Computed values

NbLa₂KO₆ (R3) by MACE-MPA-0 (machine-learned potential) => bulk modulus 75 GPa
PbSrPCl (Pmm2) by GW (G₀W₀@PBE) => calculated smallest direct gap 2.076 eV, median energy of the optical transitions 4.792 eV
Ag₃Ti₂ (I4/mmm) by DFT (PBEsol) => net magnetic moment 0.26 μB/atom
Al₃Ga₄PAs₆ (R3m) by hybrid DFT (HSE06) => lattice constant a 3.993 Å, lattice constant c 68.45 Å, density 4.428 g/cm³, mean distance to the nearest neighbour 2.436 Å